V6RhIr in Pm-3
functional: DFT-r2SCAN
Im ε_inter at ħω = 3 eV: 18
Im ε_inter at ħω = 5 eV: 9.9

Sr2PbNiO5 in Cmc21, No. 36
functional: r²SCAN+U
electric field gradient (EFG) Vzz at lead nuclei: -20.0 ×10²¹ V/m²
ηQ(Pb): 0.86
electric field gradient (EFG) Vzz at nickel nuclei: 5.51 ×10²¹ V/m²
ηQ(Ni): 0.44
unsigned quadrupole coupling constant (QCC) of Ni: 21.6 MHz
highest pure quadrupole resonance frequency of nickel: 11.1 MHz

PdAu3Sn6 in P3m1, No. 156
functional: DFT-r2SCAN
formation energy from the elements: -0.2 eV atom⁻¹

TiPd4 in I4/m, No. 87
functional: DFT-r2SCAN
intraband plasma frequency: 2.74 eV
rms band velocity at the Fermi level: 2.04 ×10⁵ m/s
λ × ρ0: 14.9 ×10⁻¹⁶ Ω m²
minimum plasma energy ħω_p: 2.72 eV
highest plasma frequency ωp in any direction: 2.77 eV
product of resistivity and electron mean free path along the most favourable axis: 13.0 ×10⁻¹⁶ Ω m²